First-principles data

Formula & System & Functional & Remark & Result \\
\hline
C diffusion along the coincidence interface of Cu(111) with Ti-terminated TiN(111) & matched at 4:3 surface cells, rotated by 30°, TiN strained by -2.4% and -2.4% & r2SCAN & this method missed its lab check; an idealized interface & migration barrier of the interstitial C (along [-101]) 0.97 eV; migration barrier of the interstitial C (along [1-21]) 0.97 eV \\
interfacial diffusion of C at the Ir(111)/TaN(0001) coincidence interface with Ta-terminated WC-type TaN & 16:13 surface unit cells, twist angle 13.9°, in-plane strain in TaN of 2.7% and 2.7% & RPBE & the same calculation in r2SCAN missed its lab check; an idealized interface & migration barrier of the interstitial C (along [-101]) 2.48 eV; migration barrier of the interstitial C (along [1-21]) 2.48 eV \\
C diffusion along the coincidence interface of Cu(111) with two sheets of graphene & 12:13 surface unit cell match, twist angle 16.1°, graphene strain -1.5% and -1.5% & RPBE+D4 & the same calculation in r2SCAN missed its lab check; an idealized interface; its electronic state is unsure; its dispersion energy is unsure & migration barrier of the interstitial C (along [-101]) 0.33 eV; migration barrier of the interstitial C (along [1-21]) 0.33 eV \\
interfacial diffusion of C at the Cu(111)/Ru(0001) coincidence interface & 13:12 coincidence cell, rotation angle 16.1°, Ru strained by -2.7% and -2.7% & RPBE & the same calculation in r2SCAN missed its lab check; an idealized interface & migration barrier of the interstitial C (along [-101]) 1.01 eV; migration barrier of the interstitial C (along [1-21]) 1.01 eV \\
C diffusion along the Σ3 (111)[1-10] symmetric tilt grain boundary in bcc W & - & RPBE & the same calculation in r2SCAN missed its lab check & migration barrier of the interstitial C (along [1-10]) 2.39 eV; migration barrier of the interstitial C (along [11-2]) 2.39 eV \\